First-principles data

## InGaSe2 in P3m1, sheet, 2 layers
r2SCAN+D3(BJ) results
remark: doubtful
ionization potential: 6.04 eV

## CoNiCu in I4mm, tetragonal, (110) facet, 7.0 Å film
GGA-PBE results
theoretical band gap: 0.00 eV

## TaTe2 in P63/mmc, hexagonal, atomically thin sheet, 3 layers
rSCAN results
density of states within about 0.2 eV of the Fermi level: 0.795 states/eV per atom

## Hf3ZrS12, atomically thin sheet
GGA-PBE results
remark: doubtful: it includes the strain energy of another functional's geometry
energy of mixing from ZrS3 and HfS3 as such sheets: 0.023 meV/atom

## MgSn2SSe2 in P-3m1, trigonal, neutral S vacancy, 24-atom cell
GGA-PBE results
theoretical widest gap near the Fermi level: 0.416 eV
theoretical gap between filled and empty levels: 0.416 eV

## Al6Ga2P7N in Cm, monoclinic
GGA-PBEsol results
remark: doubtful: it includes the strain energy of another functional's geometry
energy of mixing from Al3GaN4 and Al3GaP4 in the P63mc structure: 83.13 meV/atom

## WMoSe2Te2 in P3m1, trigonal, Ta dopant on a W site, 1 in 4
GGA-PBE results
remark: doubtful: it includes the strain energy of another functional's geometry
substitution energy: -0.68 eV

## RbMnTe2 in I-4m2, tetragonal, (100) facet, 6.5 Å film
GGA-PBEsol results
magnetic moment: 1.00 μB/atom